First-principles data

## MoSe2, 2D sheet, parallel-stacked bilayer, Se on top of Se
DFT-LDA results
E_vac − E_VBM: 5.6 eV

## GaSe, 2D sheet, parallel-stacked bilayer, Se on top of Se
PBEsol+D3(BJ) results
E_vac − E_VBM: 5.5 eV

## Ga2TeSe, 2D sheet, parallel-stacked bilayer with Te in the hollow position
rev-vdW-DF2 results
remark: doubtful
E_vac − E_VBM: 5.7 eV

## Bi2Te3, 2D sheet, bilayer, 180° twist, Te above subsurface Te
rSCAN results
remark: doubtful
E_vac − E_VBM: 5.1 eV

## InS, 2D sheet, 2L, θ = 180°, S atop S
DFT-LDA results
E_vac − E_VBM: 6.4 eV

## WSSe, 2D sheet, bilayer, 180° twist, S on top of W
HSE results
remark: doubtful
E_vac − E_VBM: 4.7 eV